| formula | space group | system | functional | remark | theoretical min. direct gap [eV] |
|---|---|---|---|---|---|
| InHBr | C2/m | (110) surface, 12.7 Å film | sX-LDA | doubtful: the cells may differ in a second way, such as a distortion that only some of them made, so their differences needn't come from the stated change | 2.670 |
| Sn3Ge2S2Se8 | Cm | - | HSE06+D3 | - | 1.076 |
| CuBiO$_3$ | P2$_1$/c | (001) slab, 8.4 Å thick film | HSE06 | - | 2.144 |
| Rb$_2$AgVSe$_4$ | Fddd | - | HISS | - | 2.437 |